Simulation summary

r2SCAN predicts that NbFeRu2 [P4/mmm] (remark: metallic, and in good metals electrons carry most of the heat) has a B/G of 2.22, a longitudinal sound velocity of 6.11 km s⁻¹, a speed of sound (transverse waves) of 3.24 km s⁻¹, a mean acoustic wave velocity of 3.62 km s⁻¹, a Debye temperature θ<sub>D</sub> of 442 K and a minimum lattice thermal conductivity of 1.2 W m⁻¹ K⁻¹. r²SCAN+rVV10 predicts that CaMgSb<sub>2</sub> [#62] (remark: metallic, and in good metals electrons carry most of the heat) has a B/G of 1.36, a longitudinal sound velocity of 4.11 km s⁻¹, a speed of sound (transverse waves) of 2.50 km s⁻¹, a mean acoustic wave velocity of 2.76 km s⁻¹, a Debye temperature θ<sub>D</sub> of 272 K and a minimum lattice thermal conductivity of 0.56 W m⁻¹ K⁻¹. r2SCAN gives Gd2Hf2O7 [Fd-3m] a B/G of 1.80, a longitudinal sound velocity of 5.97 km s⁻¹, a speed of sound (transverse waves) of 3.38 km s⁻¹, a mean acoustic wave velocity of 3.75 km s⁻¹, a Debye temperature θ<sub>D</sub> of 472 K and a minimum lattice thermal conductivity of 1.3 W m⁻¹ K⁻¹. r2SCAN gives WPd<sub>3</sub>Pt<sub>4</sub> [#139] (remark: metallic, and in good metals electrons carry most of the heat) a B/G of 2.80, a longitudinal sound velocity of 4.50 km s⁻¹, a speed of sound (transverse waves) of 2.21 km s⁻¹, a mean acoustic wave velocity of 2.48 km s⁻¹, a Debye temperature θ<sub>D</sub> of 299 K and a minimum lattice thermal conductivity of 0.81 W m⁻¹ K⁻¹.